DFT results

[DFT (r2SCAN)] B4CaHfRu6 (Pmmm, no. 47): Vzz(Ca) = 4.52 ×10²¹ V/m², ηQ(Ca) = 0.30, Ca NQCC (absolute value) = 4.46 MHz, position of the highest-frequency peak in the calcium NQR spectrum = 0.947 MHz, Vzz(Hf) = -12.4 ×10²¹ V/m², ηQ(Hf) = 0.52
[DFT (r2SCAN)] BaH(OH) (P4/nmm): Ba 5p orbital occupancy per atom = 5.9, barium 5p band centre (filled states only, valence band top at zero) = -11.37 eV, O 2p orbital occupancy per atom = 5.3, oxygen 2p band centre (filled states only, valence band top at zero) = -3.11 eV, H 1s orbital occupancy per atom = 1.0, hydrogen 1s band centre (filled states only, valence band top at zero) = -1.33 eV
[DFT (r2SCAN)] Ni7Pd (P-6m2, no. 187): stiffness coefficient c11 = 365 GPa, stiffness coefficient c12 = 152 GPa, stiffness coefficient c13 = 119 GPa, stiffness coefficient c33 = 343 GPa, stiffness coefficient c44 = 49.5 GPa
[DFT (r2SCAN)] CrVW2 (P4/mmm, no. 123): stiffness coefficient c11 = 433 GPa, stiffness coefficient c12 = 240 GPa, stiffness coefficient c13 = 170 GPa, stiffness coefficient c33 = 501 GPa, stiffness coefficient c44 = 99.4 GPa, stiffness coefficient c66 = 158 GPa
[r2SCAN+U] Cs2O5V2 (C2/m, no. 12): electron effective mass along b = 1.1 m_0, electron m* at 3° relative to the c axis = 46 m_0
[DFT (r2SCAN)] BaRhIn (C2/m): Vzz(Ba) = -5.28 ×10²¹ V/m², ηQ(Ba) = 0.02, Ba NQCC (absolute value) = 30.1 MHz, position of the highest-frequency peak in the barium NQR spectrum = 15.1 MHz, Vzz(Rh) = 7.66 ×10²¹ V/m², ηQ(Rh) = 0.06
[hybrid DFT (HSE06)] Ba2GeO10Si3 (P21, no. 4): calculated energy gap = 6.1 eV
[r2SCAN+U] C2NiO6Sr (R-3, no. 148): largest magnetic moment from the spin density integrated over an atomic sphere = 1.73 μ_B
[hybrid DFT (HSE06)] Cu2LiPSe4 (I-42m, no. 121): calculated energy gap = 1.9 eV
[DFT (r2SCAN)] Au2Y2Zn (P4/mbm, no. 127): unscreened plasma frequency = 4.45 eV, root-mean-square Fermi velocity = 4.56 ×10⁵ m/s, electrical resistivity times electron MFP = 12.5 ×10⁻¹⁶ Ω m², plasma frequency along the direction where it is lowest = 3.97 eV, maximum Drude plasma frequency = 5.29 eV, ρλ product along the best axis = 7.92 ×10⁻¹⁶ Ω m²
[r2SCAN + SOC] Fe7Ir (P4/mmm, no. 123): magnetic anisotropy constant K = -4.17 MJ/m³, magnetic anisotropy energy (MAE) = -0.36 meV per magnetic atom, spin-only magnetisation = 2.37 T
[DFT (r2SCAN)] BaO9Pu2Rb3 (Cm, no. 8): V/N = 18 A^3/atom